* (101) surface of α-cristobalite SiO2 with 4.9 Q³ silanols/nm², band of the C-H stretch of CH2 bonded to C and N (the lower in wavenumber of 2 such; one mode per cell) at the reacting site after the step O-H* + SiMe3(NEt2) → O-SiMe2(NEt2)* + CH4, supercell cross-section 1.6 nm²: GGA-PBEsol (remark: the product may have lower forms) mean bond distance of the stretching bonds 1.109 Å